Simulation summary

Cu3V in Pm-3m / OFR2 / electronic DOS in a window of about ±0.2 eV centered on the Fermi energy 0.608 states/eV per atom / average v_F 3.762 10⁵ m/s / spin polarisation of the electronic states near the Fermi level -7.56 % / largest atomic spin magnetic moment 2.172 Bohr magnetons
In4AlSb5 in I-4m2 / DFT (PBEsol) / cell volume per atom 33 Å³ per atom
Ga7N2P2As3 in R3m / PBE0 (remark: doubtful: the k-points may have missed a band edge, or a crossing of bands) / computed E_gap 0.5 eV
In2GaAl2Sb5 in Imm2 / DFT (PBEsol) / electron effective mass 0.03 mₑ
TaTi3Mo4 in Pmmm / DFT (r2SCAN) (remark: doubtful) / λ 1.901 / electronic mean free path at T = 300 K 1.527 nm
GaAgZr2 in P4/mmm / r2SCAN+SOC / cell volume per atom 19 Å³ per atom
ZnSc3O in Pm-3m / HSEsol / cell volume per atom 16 Å³ per atom
InZnRbBr6 in P312 / hybrid DFT (HSE06) / Debye characteristic temperature from elastic data 126.2 K
Ga2RuLi in Fm-3m / DFT (PBEsol) / E_form -0.3 eV atom⁻¹
Au2MgSrSi2 in P-3m1 / hybrid DFT (HSE06) / elastic constant C33 92.50 GPa / elastic constant C44 33.09 GPa / Poisson's ratio from the Hill-averaged bulk and shear moduli 0.268 / polycrystalline longitudinal sound velocity 4.212 km/s / shear sound speed (polycrystalline) 2.371 km/s / Debye characteristic temperature from elastic data 287.9 K
TaS2H in R3m / rev-vdW-DF2 / elastic constant C13 9.70 GPa / elastic constant C33 44.16 GPa / elastic constant C44 12.95 GPa / Poisson's ratio from the Hill-averaged bulk and shear moduli 0.236
half-Heusler SnPtZr / hybrid DFT (HSE06) / computed lowest direct bandgap 2.163 eV
Mg5SSe4 in Immm, +1.2% uniaxial strain along [010] / DFT (r2SCAN) (remark: without LO-TO splitting) / ω_max(Γ) 324 cm⁻¹
InGa5NPBi4 in Pmm2, fixed InGa5NPSb4 cell / DFT (PBEsol) / computed E_gap 0.0 eV
BaO in F-43m / WC / computed E_gap 2.3 eV; vs experiment: BaO (rocksalt, Fm-3m): band gap = 4.0 eV
TaGdBa2O6 in Fm-3m / DFT (PBEsol) / largest atomic spin magnetic moment 6.758 Bohr magnetons